Compound; Symmetry; Theory; Remark; ΔEf [eV atom⁻¹]
Fr9SbAs2; Immm; r2SCAN+SOC; doubtful: it includes the strain energy of another functional's geometry; -0.36
Mo4GaPbC2; P-6m2; r2SCAN-L; -; 0.03
In4NPSb2; R3m; PET-MAD-S 1.6 (machine-learned potential); -; 0.01
CaZn2O3; Immm; MS2; doubtful: it includes the strain energy of another functional's geometry; -1.92
Cd3Se2Te; P31m; GGA-PBEsol; -; -0.49
V5NiGe4; Pm; GGA-PBEsol; -; -0.15
Fe5CoNi6; Cmmm; GGA-PBEsol; -; -0.05
TaPt2Se3Te3; P3m1; HSE06+D3(BJ); doubtful: it includes the strain energy of another functional's geometry; -0.45
Nb2Co3NiSi4; P-4m2; DFT-LDA; -; -0.66
Al2CS; P-4m2; PET-OMat-S (machine-learned potential); -; -0.55
ordered Sn0.5Si4.5C; P3m1; r²SCAN; doubtful: it includes the strain energy of another functional's geometry; 0.66
MgTa2Pt4Zn; R-3m; HSE; doubtful: it includes the strain energy of another functional's geometry; -0.68